First-principles data

- tetragonal ZrO₂, Co at an interstitial site: r2SCAN with HSE06 band edges (remark: a lower state may be missing) ZPL energy for hole capture by the +1 charge state 3.08 eV, relaxation energy for hole capture in charge state +1 0.87 eV, mean energy of the phonons coupled to hole capture by a centre of charge +1 54 meV, lower bound on the electron–phonon coupling strength (Huang–Rhys S) for hole capture at defect charge +1 16.2, classical barrier for nonradiative hole capture in charge state +1 1.40 eV, full width at half maximum of the emission band at 300 K for hole capture at charge +1 0.58 eV
- monoclinic HfO₂, Ta at an interstitial site: r2SCAN with HSE06 band edges (remark: a lower state may be missing; an unsure finite-size correction) ZPL energy for hole capture by the +3 charge state 2.98 eV, relaxation energy for hole capture in charge state +3 1.04 eV, mean energy of the phonons coupled to hole capture by a centre of charge +3 59 meV, lower bound on the electron–phonon coupling strength (Huang–Rhys S) for hole capture at defect charge +3 17.7, classical barrier for nonradiative hole capture in charge state +3 0.90 eV, full width at half maximum of the emission band at 300 K for hole capture at charge +3 0.65 eV
- tetragonal PbTiO3 [P4mm], Cr on Pb's site: DD-RSH-CAM (remark: this method missed its lab check on levels) zero-phonon transition energy for electron capture by the q = +1 defect 2.53 eV, reorganization energy for electron capture by the q = +1 defect 2.28 eV, mean phonon energy of the q → q − 1 electron-capture transition with q = +1 56 meV, classical electron capture barrier for charge state +1 0.01 eV
- monoclinic InAl₇N₈ [Cm, No. 8], substitutional C impurity at the Al site, ordered-alloy cell, site 4b, N coordination number 4, mean interatomic distance to these N atoms 1.89 Å: DD-RSH-CAM (remark: this method missed its lab check on levels) ZPL energy for hole capture by the 0 charge state 3.95 eV, relaxation energy for hole capture in charge state 0 0.83 eV, mean energy of the phonons coupled to hole capture by a centre of charge 0 100 meV, lower bound on the electron–phonon coupling strength (Huang–Rhys S) for hole capture at defect charge 0 8.3, classical barrier for nonradiative hole capture in charge state 0 2.94 eV, luminescence peak if a centre of charge 0 captures a hole radiatively 3.12 eV
- diamond cubic Si [Fd-3m, No. 227], substitutional Pt atom: r2SCAN with HSE06 band edges (remark: not converged with the cell's size) zero-phonon transition energy for electron capture by the q = +1 defect 0.68 eV
- B-Ta2O5 [C2/c], Ge on Ta's site: r2SCAN with HSE06 band edges (remark: a charge may not be stable; this method missed its lab check on levels) zero-phonon transition energy for electron capture by the q = 0 defect 3.70 eV, reorganization energy for electron capture by the q = 0 defect 0.74 eV, mean phonon energy of the q → q − 1 electron-capture transition with q = 0 65 meV, HR factor S, lower limit (e⁻ capture, charge state 0) 11.4, classical electron capture barrier for charge state 0 2.95 eV, full width at half maximum of the emission band at 300 K for electron capture at charge 0 0.56 eV
- hexagonal La₂O₃, substitutional N impurity at the O site, at the 1a Wyckoff position with 6 La + 6 O neighbours, average distance 2.94 Å: DD-RSH-CAM (remark: this method missed its lab check on levels) ZPL energy for hole capture by the -1 charge state 3.16 eV, relaxation energy for hole capture in charge state -1 0.94 eV, mean energy of the phonons coupled to hole capture by a centre of charge -1 44 meV, lower bound on the electron–phonon coupling strength (Huang–Rhys S) for hole capture at defect charge -1 21.3, classical barrier for nonradiative hole capture in charge state -1 1.30 eV, luminescence peak if a centre of charge -1 captures a hole radiatively 2.21 eV
- zeta-Nb₂O₅, substitutional Sc impurity at the Nb site: HSE (remark: a charge may not be stable) zero-phonon transition energy for electron capture by the q = -1 defect 2.99 eV, reorganization energy for electron capture by the q = -1 defect 1.63 eV, mean phonon energy of the q → q − 1 electron-capture transition with q = -1 53 meV, HR factor S, lower limit (e⁻ capture, charge state -1) 30.8, classical electron capture barrier for charge state -1 0.28 eV, emission peak energy for radiative electron capture in charge state -1 1.35 eV